With PBE, we obtain for rhombohedral TaWC2 (space group R-3m) (uniaxially strained by +2.4% along [1-100]) (remark: doubtful: the k-mesh, or the interpolation on it, may be too coarse) an electronic DOS in a window of about ±0.2 eV centered on the Fermi energy of 0.394 states/eV per atom.
Calculations on Pd3IrPt2Ge3 (space group Pm) (+3% biaxial strain in the (010) plane) with PBEsol yield an electronic DOS in a window of about ±0.2 eV centered on the Fermi energy of 0.387 states/eV per atom and an average in-plane stress (tensile positive) of 2.907 GPa.
With PBEsol, we obtain for cubic Ag2PtSn (space group F-43m) an electronic DOS in a window of about ±0.2 eV centered on the Fermi energy of 0.347 states/eV per atom and a mean Fermi velocity ⟨vF⟩ of 9.573 10⁵ m/s.
Calculations on AuAg3In2 (space group P-6m2) with WC yield an electronic DOS in a window of about ±0.2 eV centered on the Fermi energy of 0.230 states/eV per atom.
Calculations on tetragonal TaIrCo2 (space group P4/mmm) with PBE yield an electronic DOS in a window of about ±0.2 eV centered on the Fermi energy of 0.769 states/eV per atom and a mean Fermi velocity ⟨vF⟩ of 3.201 10⁵ m/s.
Calculations on orthorhombic Mg2ScTa (space group Pmm2) with r2SCAN yield an electronic DOS in a window of about ±0.2 eV centered on the Fermi energy of 0.920 states/eV per atom.
Calculations on NaCl-type TbN (uniaxially strained by -0.8% along [111]) with PBEsol (remark: doubtful) yield an electronic DOS in a window of about ±0.2 eV centered on the Fermi energy of 1.977 states/eV per atom and a spin polarization near the Fermi level of -96.25 %.
With PBEsol, we obtain for a sheet of HfZrSe2Te2 an electronic DOS in a window of about ±0.2 eV centered on the Fermi energy of 0.166 states/eV per atom.
Calculations on trigonal Sr2TiCrTe6 (space group P-3m1) with PBE yield an electronic DOS in a window of about ±0.2 eV centered on the Fermi energy of 0.559 states/eV per atom, a spin polarization near the Fermi level of 8.94 % and a largest atomic spin magnetic moment of 2.905 μB.
With r2SCAN, we obtain for monoclinic HfTi2NiSi4 (space group Pm) (+0.75% biaxial strain parallel to (100)) an electronic DOS in a window of about ±0.2 eV centered on the Fermi energy of 0.536 states/eV per atom, a strain-induced change in total energy of 1.022 meV per atom and an average in-plane stress (tensile positive) of 1.599 GPa.
With LDA, we obtain for Hf2CoNiSi2 (space group R3m) (+1% uniaxial strain along [0001]) an electronic DOS in a window of about ±0.2 eV centered on the Fermi energy of 1.385 states/eV per atom and a largest atomic spin magnetic moment of 0.001 μB.
With PBE+D3(BJ), we obtain for trigonal ZrWSe2S2 (space group P3m1) (remark: doubtful) an electronic DOS in a window of about ±0.2 eV centered on the Fermi energy of 0.188 states/eV per atom.
With revPBE, we obtain for orthorhombic MgHfTa2 (space group Pmm2) (P = 8 GPa) an electronic DOS in a window of about ±0.2 eV centered on the Fermi energy of 0.893 states/eV per atom.
Calculations on orthorhombic Ta2W3CN4 (space group Amm2) (uniaxial [001] strain of +1%, laterally clamped) with r2SCAN yield an electronic DOS in a window of about ±0.2 eV centered on the Fermi energy of 0.326 states/eV per atom.
Calculations on Ag (space group Fm-3m) (at 9 GPa) with LDA yield an electronic DOS in a window of about ±0.2 eV centered on the Fermi energy of 0.246 states/eV per atom and a mean Fermi velocity ⟨vF⟩ of 14.65 10⁵ m/s.
With WC, we obtain for monoclinic TiGeSi (space group C2/c) an electronic DOS in a window of about ±0.2 eV centered on the Fermi energy of 0.360 states/eV per atom.
With WC, we obtain for trigonal NiAu2InSn (space group P3m1) (P = 4.5 GPa) an electronic DOS in a window of about ±0.2 eV centered on the Fermi energy of 0.399 states/eV per atom.
Calculations on orthorhombic W3Mo2 (space group Fmmm) (-3% biaxial strain parallel to (001)) with SCAN yield an electronic DOS in a window of about ±0.2 eV centered on the Fermi energy of 0.480 states/eV per atom.
With PBE, we obtain for hexagonal RbAu5 (space group P6/mmm) (lattice fixed to that of BaAu5) an electronic DOS in a window of about ±0.2 eV centered on the Fermi energy of 0.230 states/eV per atom.
Calculations on orthorhombic NbTaSi4 (space group F222) with LDA yield an electronic DOS in a window of about ±0.2 eV centered on the Fermi energy of 0.313 states/eV per atom.
With PBE, we obtain for trigonal PbSi2CGe2 (space group P3m1) (lattice fixed to that of SnSi2CGe2) (remark: doubtful) an electronic DOS in a window of about ±0.2 eV centered on the Fermi energy of 0.279 states/eV per atom.
With LAK, we obtain for tetragonal PtMn (space group P4/mmm) (P = 10 GPa, initial space group Cmmm) an electronic DOS in a window of about ±0.2 eV centered on the Fermi energy of 0.250 states/eV per atom, a spin polarization near the Fermi level of 2.52 % and a largest atomic spin magnetic moment of 3.988 μB. In experiments on PtMn (P4/mmm) at ambient pressure, the ordered moment is 4.3 μB (for Mn, atomically ordered).
Calculations on WTiSe2Te2 (space group P3m1) with optB88-vdW yield an electronic DOS in a window of about ±0.2 eV centered on the Fermi energy of 0.287 states/eV per atom.
With r2SCAN, we obtain for trigonal GaAlBi2 (space group P3m1) an electronic DOS in a window of about ±0.2 eV centered on the Fermi energy of 0.024 states/eV per atom, a Hill shear modulus of 24.85 GPa, a VRH-averaged elastic modulus E of 62.65 GPa, an elastic stiffness constant C11 of 80.28 GPa, an elastic stiffness constant C12 of 30.34 GPa and an elastic stiffness constant C13 of 19.16 GPa.
With r2SCAN, we obtain for Hf3Zr2N5 (space group C2/m) (-3% uniaxial strain along [100], other dimensions held) an electronic DOS in a window of about ±0.2 eV centered on the Fermi energy of 0.300 states/eV per atom, a strain-induced change in total energy of 15.86 meV per atom and a uniaxial stress σ (positive in tension) of -14.72 GPa.
With revPBE, we obtain for monoclinic V3Mn3Sn2 (space group Pm) (remark: doubtful) an electronic DOS in a window of about ±0.2 eV centered on the Fermi energy of 0.714 states/eV per atom, a spin polarization near the Fermi level of 9.29 % and a largest atomic spin magnetic moment of 1.914 μB.
Calculations on tetragonal AgCuAl2 (space group P4mm) (uniaxial [100] strain of +3%, laterally clamped) with PBE yield an electronic DOS in a window of about ±0.2 eV centered on the Fermi energy of 0.374 states/eV per atom.
Calculations on tetragonal Sr2RuNbO6 (space group P4/mmm) (+0.8% biaxial strain parallel to (110)) with PBE yield an electronic DOS in a window of about ±0.2 eV centered on the Fermi energy of 0.244 states/eV per atom, a spin polarization near the Fermi level of -44.66 %, a largest atomic spin magnetic moment of 0.883 μB, a strain-induced change in total energy of 1.405 meV per atom and an average in-plane stress (tensile positive) of 2.311 GPa.
With PBE, we obtain for hexagonal WP (space group P-6m2) an electronic DOS in a window of about ±0.2 eV centered on the Fermi energy of 0.398 states/eV per atom and a mean Fermi velocity ⟨vF⟩ of 6.592 10⁵ m/s.
With r2SCAN, we obtain for tetragonal BaNi2P2 (space group I4/mmm) an electronic DOS in a window of about ±0.2 eV centered on the Fermi energy of 0.692 states/eV per atom.
Calculations on Pd2GeSi (space group P21) with PBEsol yield an electronic DOS in a window of about ±0.2 eV centered on the Fermi energy of 0.299 states/eV per atom.
With r2SCAN, we obtain for hexagonal PtAu (space group P-6m2) an electronic DOS in a window of about ±0.2 eV centered on the Fermi energy of 0.461 states/eV per atom, a mean Fermi velocity ⟨vF⟩ of 7.712 10⁵ m/s, a Hill shear modulus of 49.23 GPa, a VRH-averaged elastic modulus E of 136.8 GPa, an energy per atom referenced to the CuPt-type structure of 19.08 meV per atom and a VRH Poisson's ratio of 0.390.